crystal	symmetry	case	theory	result
Nb3TiO8	P2/m	ε_[001] = +0.75%, uniaxial	GGA-PBEsol	calculated energy gap 0.0 eV
In5NAs4	I-4m2	-	PET-OMat-S (machine-learned potential)	K_0 56 GPa